Calculated properties

r2SCAN meta-GGA predicts that HfVP (hafnium vanadium phosphide) (Pnma, orthorhombic) has a theoretical density of 9.71 g cm⁻³, a decomposition energy ΔE_d (compound minus competing phases) of -146 meV atom⁻¹, a cohesive energy (E_coh) of 5.98 eV per atom and a density of states at the Fermi level of 0.42 per eV per atom.